Relaxed structures from a DFT study of these cases:
- an N vacancy with added H near the interface of Al2SiO5 on GaN(0001)
- an N vacancy near the interface of Al2SiO5 on GaN(0001)

They can include metastable forms and reference structures, such as a clean host or a free molecule. Learned potentials proposed many of the starting structures, and made any amorphous part.

A periodic cell (Al30Ga75H4N75O76Si15), relaxed in r2SCAN:
275
Lattice="11.4785 0 0 -0.4415 11.47 0 0.5053 -0.5656 23.5528" pbc="T T T"
N 0.533 1.655 0.018
N 2.73 4.06 0.036
N 10.449 7.832 0.032
N 3.631 0.932 0.09
N 11.236 4.775 0.06
N 8.1 5.586 0.112
N 7.321 8.623 0.1
N 9.457 10.881 0.08
N 4.995 6.359 0.232
N 1.075 10.044 0.153
Ga 8.53 0.716 0.539
Ga 5.417 1.51 0.551
Ga 7.611 3.747 0.575
Ga 5.858 9.816 0.568
Ga 2.802 10.554 0.578
Ga 2.288 2.23 0.688
Ga 10.737 2.984 0.666
Ga 4.525 4.538 0.677
Ga 1.5 5.417 0.709
Ga 9.922 6.054 0.668
Ga 3.562 7.579 0.709
Ga 0.75 8.3 0.719
Ga 9.068 9.085 0.719
Ga -0.198 11.309 0.668
Ga 6.788 6.887 0.77
N 8.516 0.693 2.507
N 5.446 1.465 2.52
N 7.641 3.756 2.54
N 5.881 9.883 2.535
N 2.335 2.22 2.614
N 10.728 2.982 2.603
N 4.542 4.512 2.622
N 9.862 6.056 2.611
N 9.01 9.107 2.644
N 2.828 10.635 2.592
N -0.297 11.401 2.63
N 1.474 5.293 2.656
N 6.78 6.827 2.681
N 3.66 7.594 2.663
N 0.603 8.315 2.68
Ga 6.757 0.192 3.187
Ga 3.682 0.937 3.212
Ga 8.951 2.472 3.196
Ga 5.878 3.24 3.205
Ga 11.18 4.769 3.239
Ga 8.099 5.527 3.238
Ga 4.988 6.306 3.241
Ga 7.216 8.631 3.238
Ga 4.123 9.381 3.248
Ga 1.055 10.128 3.222
Ga 9.419 10.911 3.23
Ga 0.573 1.701 3.257
Ga 2.784 3.998 3.258
Ga 1.916 7.067 3.32
Ga 10.322 7.83 3.282
N 8.957 2.473 5.15
N 6.754 0.19 5.152
N 3.664 0.951 5.178
N 0.578 1.71 5.208
N 5.87 3.243 5.159
N 2.778 3.996 5.204
N 11.174 4.767 5.185
N 8.084 5.531 5.184
N 4.982 6.302 5.19
N 10.298 7.841 5.224
N 7.193 8.618 5.187
N 4.113 9.369 5.202
N 1.028 10.139 5.197
N 9.402 10.904 5.182
N 1.907 7.069 5.252
Ga 0.134 -0.078 5.838
Ga 8.518 0.697 5.809
Ga 5.425 1.462 5.801
Ga 2.344 2.216 5.846
Ga 10.722 2.982 5.805
Ga 7.634 3.742 5.797
Ga 4.544 4.518 5.813
Ga 1.461 5.277 5.832
Ga 9.854 6.047 5.808
Ga 6.748 6.82 5.795
Ga 3.679 7.587 5.848
Ga 8.96 9.12 5.82
Ga 5.865 9.884 5.834
Ga 2.786 10.639 5.843
Ga 0.593 8.366 5.851
N 7.625 3.74 7.745
N 9.855 6.05 7.745
N 6.73 6.815 7.741
N 11.589 -0.08 7.807
N 8.519 0.698 7.762
N 5.409 1.468 7.751
N 2.331 2.213 7.816
N 10.719 2.982 7.753
N 4.523 4.52 7.762
N 1.457 5.283 7.772
N 3.668 7.584 7.792
N 0.598 8.38 7.804
N 8.95 9.112 7.768
N 5.846 9.881 7.787
N 2.779 10.634 7.809
Ga 8.071 5.545 8.32
Ga 6.743 0.206 8.375
Ga 3.668 0.933 8.443
Ga 0.545 1.707 8.415
Ga 8.96 2.482 8.393
Ga 5.845 3.253 8.381
Ga 2.767 4.018 8.427
Ga 11.174 4.765 8.37
Ga 4.969 6.295 8.417
Ga 1.905 7.066 8.416
Ga 10.3 7.846 8.363
Ga 7.179 8.595 8.388
Ga 9.374 10.881 8.44
Ga 4.086 9.349 8.477
Ga 1.021 10.165 8.484
N 8.078 5.559 10.242
N 6.733 0.228 10.301
N 5.827 3.267 10.325
N 11.171 4.76 10.307
N 10.325 7.841 10.291
N 7.159 8.581 10.326
N 3.665 0.926 10.416
N 0.519 1.706 10.382
N 8.962 2.499 10.355
N 2.736 4.024 10.399
N 4.951 6.272 10.367
N 1.894 7.057 10.351
N 4.073 9.32 10.45
N 9.325 10.865 10.421
N 1.01 10.211 10.482
Ga 9.849 6.066 10.816
Ga 2.307 2.214 10.902
Ga 7.609 3.803 10.856
Ga 6.726 6.791 10.897
Ga 0.593 8.363 10.925
Ga 5.865 9.889 10.935
Ga 8.462 0.723 10.982
Ga 5.431 1.473 10.96
Ga 10.713 3.022 10.992
Ga 4.513 4.52 11.036
Ga 1.404 5.309 11.009
Ga 8.931 9.024 11.02
Ga 11.504 -0.059 11.052
Ga 3.64 7.52 11.117
Ga 2.824 10.618 11.196
H 9.056 8.622 12.489
O 9.783 5.751 12.636
O 7.55 3.84 12.707
O 6.826 6.417 12.684
O 1.046 8.425 12.699
O 6.018 10.315 12.658
O 5.494 1.778 12.837
O 2.272 2.041 12.773
O 11.103 0.35 12.91
O 8.362 1.08 12.854
O 11.121 3.159 12.888
O 4.205 4.14 12.885
O 1.056 5.486 12.904
O 3.572 7.019 12.883
O 3.283 10.646 13.005
Al 7.146 2.265 13.449
Al 8.212 5.443 13.448
Al 0.621 1.771 13.5
Al 3.9 2.207 13.581
Al 10.967 4.817 13.584
Al 2.186 6.554 13.779
Al 9.527 0.172 13.896
O 8.215 10.049 14.009
Si 6.53 10.064 14.127
Si 0.631 8.873 14.175
Al 6.375 7.032 14.306
Si 4.322 4.72 14.421
O 10.57 8.785 14.487
O 9.13 4.403 14.604
O 8.16 6.963 14.613
Si 2.927 10.839 14.556
O 6.019 8.645 14.682
O 1.41 10.211 14.678
O 3.474 0.981 14.843
Al 8.898 8.567 14.849
O 5.557 5.599 14.862
O 2.919 5.369 15.027
O 1.264 7.542 14.974
O 7.162 2.523 15.119
O 4.159 3.212 15.083
O 6.616 -0.264 15.185
O 0.807 1.621 15.155
O 11.199 5.312 15.407
O 9.639 0.791 15.461
O 3.715 10.335 15.951
Si 9.72 4.703 16.051
Al 0.321 6.761 16.301
O 8.625 9.14 16.425
Al 0.872 0.66 16.527
Al 3.608 2.049 16.487
Si 6.641 2.451 16.591
O 11.152 10.588 16.661
Al 5.299 11.06 16.672
O 5.317 1.465 16.779
O 9.968 3.272 16.834
Al 2.524 4.747 16.771
O 1.45 3.412 16.893
Al 9.42 1.301 17.039
O 9.286 5.886 16.998
O 1.686 6.225 17.231
O 2.52 0.67 17.283
O 6.466 3.886 17.257
O 1.702 9.14 17.285
O 4.063 7.463 17.379
O 11.014 7.91 17.353
O 7.711 1.595 17.574
O 3.794 3.699 17.564
Si 0.09 9.386 17.59
Al 2.851 10.517 17.693
Al 11.507 3.161 17.764
O 6.705 6.788 17.776
Si 8.185 9.62 17.845
O 6.591 10.072 17.78
O 11.215 1.359 17.948
Al 2.474 7.649 18.141
O 9.378 -0.374 18.282
Al 8.379 6.672 18.304
Si 5.298 7.185 18.349
O 4.42 10.953 18.306
Al 5.275 3.998 18.513
O 8.486 8.396 18.868
O 11.156 4.149 19.131
O 11.401 10.052 19.136
Al 10.802 0.053 19.241
O 4.846 5.705 19.171
N 2.488 9.29 19.334
Al 5.602 10.167 19.312
Al 7.426 1.8 19.421
O 9.052 2.591 19.512
O 8.691 5.356 19.493
O 5.195 8.379 19.479
O 5.998 2.806 19.623
O 2.359 6.669 19.573
Si 9.656 4.13 19.734
O 7.203 0.097 20.027
Si 3.489 5.845 20.224
Si 1.321 9.652 20.547
O 3.217 4.353 20.606
O 10.668 0.903 20.868
O 2.981 9.208 20.877
O 1.64 -0.278 21.023
O 0.354 8.558 21.238
O 5.409 10.093 21.181
O 7.573 2.059 21.366
O 1.374 2.742 21.393
O 10.045 3.796 21.357
O 6.248 4.461 21.447
O 0.344 5.907 21.381
O 9.505 7.305 21.368
O 6.463 7.444 21.445
Al 4.672 8.458 21.415
O 8.094 9.842 21.387
Al 9.374 2.114 21.52
O 4.122 6.653 21.493
O 4.608 2.159 21.576
Si 6.099 2.859 21.594
Si 6.831 10.814 21.56
Al 0.828 1.057 21.72
Al 0.291 4.22 21.73
Al 8.041 8.121 21.745
Al 3.155 3.104 21.755
Si 11.044 7.25 21.802
Al 5.727 5.974 21.978
H 4.128 0.408 22.622
H 8.613 5.081 22.645
H 9.948 10.24 22.615
N 7.238 -0.321 23.308
N 9.493 1.933 23.427
N 4.61 8.702 23.43
N 6.326 2.736 23.485
